When an O atom (in O2S; bonded to S, and to Si of the surface; one of 2 alike) of reacted SO2 (inserted into a surface Si-Si bond) on Si(100)-(2×1) slab with one OH at the same end of every dimer in a row and one H at the opposite end (at a coverage of 0.85/nm²) is calculated with HSE06 ΔSCF on r2SCAN+rVV10 geometries (remark: its lab check passed, but had no case like this; the surface is metastable, as it has a lower form; other products may be lower), the core-level O 1s binding energy (from the vacuum level of the adsorbate-free surface, calibrated to one measured line) is 536.59 eV.
We ran r2SCAN with a full core hole on an O atom (of a hydroxyl; neighbours Ga at 1.93 Å (which has 4 O), Ga at 1.98 Å (5 O); H at 1.003 Å; 1.0 Å from the defect) at interstitial H (charge +1; as a hydroxyl; nearest metals Ga at 2.3 Å, Ga at 2.4 Å, Ga at 2.7 Å, Ga at 3.0 Å and Ga at 3.0 Å) in amorphous indium gallium zinc oxide with an atomic ratio of In:Ga:Zn = 1:4:1 (1 eV line broadening, absolute energy scale set by the measured peak of ZnO) (remark: such values missed their lab check; a learned potential made the glass) and found that its onset of the O K-edge absorption (where the cross-section reaches 0.25 Mb) is 533.88 eV, its centroid of the O K-edge absorption (over 528 to 548 eV) is 539.56 eV, its peak energy of the O K-edge absorption (1st of 2 peaks) is 535.4 eV and its peak energy of the O K-edge absorption (2nd of 2 peaks) is 540.4 eV.
When the reaction Ir(Me-amd)(CO)2* → Ir(CO)2* + Me-amd* on Ir(111) precovered with 5.0 C2H5 per nm² (1.61 nm² cell, Me-amd: N,N'-dimethylacetamidinate) is calculated with harmonic transition-state theory on optB88-vdW//rev-vdW-DF2 (remark: the same calculation in rev-vdW-DF2 missed its lab check on clean surfaces' barriers; the barrier may be far too high, as the path may not begin at the reactant's lowest pose; the saddle has no imaginary mode on a rigid slab; the saddle is mainly another motion than the bond's breaking; may be too fast, as any rise to the separated fragments isn't counted), the log10 of the forward rate constant in s⁻¹ (200 °C) is -4.6, the log10 of the forward rate constant in s⁻¹ (300 °C) is -1.8, the log10 of the forward rate constant in s⁻¹ (400 °C) is 0.1 and the log10 of the reaction probability per collision from the gas (300 °C, if the layer doesn't block it) is -12.4.
When Li on Ta's site in amorphous TaB2 (mean over sites) is calculated with r2SCAN meta-GGA (remark: a learned potential made the glass), the Bader charge of Li is 0.86 e, the Bader volume of Li is 2.9 Å³, the magnetic moment of Li is 0 μB and the distance from Li to its nearest atom is 2.19 Å.
When the recoil ejection of W from the surface of initially clean W(110) with 4.7 H atoms added per nm² (kick along the outward normal to W, 10 W-W and 2 W-H bonds to the surface, 1.11 Å below the highest atom, 0.85 nm² cell at 0 K, one trajectory at 11.54 eV recoil) is calculated with r2SCAN molecular dynamics, the greatest force pulling the W back is 3.92 eV/Å, the rise of the W at the greatest force is 1.82 Å, the angle of its flight from the normal (as the W comes clear) is 32 degrees, the kinetic energy of its lateral motion (as the W comes clear) is 0.20 eV, the kinetic energy of the slab (as the W comes clear) is 0.55 eV and the largest displacement in the slab (as the W comes clear) is 0.34 Å.
When a zero-bias MIM junction of FE Hf0.5Zr0.5O2(001) (Pca2_1) with Mo(111) on both sides (single-domain cation-ordered film of 8 cation layers, sharp interfaces, bcc Mo electrodes strained to the film lattice, P relative to cubic fluorite) is calculated with PBEsol on r2SCAN+rVV10 geometries (remark: not checked against measurements; the electrode is strained by up to 6.3%; an electrode reconstructed), the out-of-plane electric field in the film (negative if it opposes the polarization) is 5.8 MV/cm.
We ran r2SCAN+rVV10 on the band of the Mo-O stretch of O bonded to C and three Mo (mixed with the skeletal bend at Mo bonded to 10 Mo and O; the lower in wavenumber of 2 such; one mode per cell) at the reacting site before the step OMe* + H* → MeOH (earlier: MeOH dissociates at a bond to H) on bare (110)-oriented Mo (simulation cell of 1.1 nm²) (remark: such values missed their lab check in r2SCAN+rVV10) and found that its harmonic wavenumber is 321 cm-1 and its harmonic wavenumber with D in place of H is 308 cm-1.
When the aqueous-phase reaction of H2O with Ge(GeH3)(OH)2-GeH3 (Ge cluster model) that breaks the Ge-Ge bond (1 extra explicit H2O, pure water, direct path, no adduct) is calculated with ωB97M-V/SMD//B3LYP-D4 (remark: this method missed its lab check; the change with temperature is unreliable; ωB97M-V's barriers for Ge and SiGe are far above those from measured etch rates), the Gibbs energy barrier at 80 °C (largest rise from the reactants or any minimum reached first) is 161.0 kJ/mol, the log10 of the Eyring rate per bond in s⁻¹ (80 °C, in pure water) is -10.9, the Gibbs energy barrier at 160 °C (largest rise from the reactants or any minimum reached first) is 172.1 kJ/mol and the log10 of the Eyring rate per bond in s⁻¹ (160 °C, in pure water) is -7.8.
We ran PBEsol (partly with r2SCAN force constants) + T-matrix and Boltzmann transport on a vacant Zn lattice site in ZnTe (F-43m, no. 216) (1×10²⁰ cm⁻³ of defects in the -2 charge state, neglecting phonon-carrier scattering) (remark: the same calculation in r2SCAN missed its lab check on dopants that give free carriers; the defect's scattering is probably a little low; a lower structure may have been missed; this charge state may not be the stable one) and found that its reduction of the lattice thermal conductivity at 300 K is 53 % and its added thermal resistivity at 300 K is 53 m K/kW.
We ran r2SCAN+rVV10 on the reaction H(surface) + 1/2 F2(g) → F(surface) + 1/2 H2(g) on 4H-SiC(000-1), with one H on each top C atom, after replacing 1.0 H per nm² by F (0.98 nm² cell) (remark: this method missed its lab check on metals; on the hexagonally stacked one of this polytype's two terraces) and found that its mean reaction energy (from zero up to this coverage) is -1.43 eV.
We ran r2SCAN meta-GGA on Zn2SnO4 (P4122) with 3.12% of the Zn atoms replaced by Al (7.7×10²⁰ cm⁻³) (periodic supercell, dopant charge state q = 0, site next to 6 O, undoped r2SCAN cell parameters, SOC not included) (remark: the same calculation in HSE06 missed its lab check) and found that its theoretical change in the band gap on doping (between the host-like band edges) is -0.031 eV.
When the Si(CH3)2(OH)-OSiH3 + H2O reaction (aqueous, NH3-assisted, Si-O cleavage, low-k OSG cluster model) (3 extra explicit H2O, [etchant] = 1 M, associative pathway) is calculated with r2SCAN-D4/SMD//B3LYP-D4 (remark: this method missed its lab check; the change with temperature is unreliable), the log10 of the Eyring rate per bond in s⁻¹ (80 °C, 1 mol/L of etchant) is -0.1.